DFT results

Compound	Space group	Case	Theory	Adsorption energy of H by HSE06+D4 [eV]
Ge3 Hf3 Ta2	P6₃/mcm, hexagonal	(0001)-oriented surface	the study of adsorption in HSE06+D4 (starting from r²SCAN's structures)	-1.76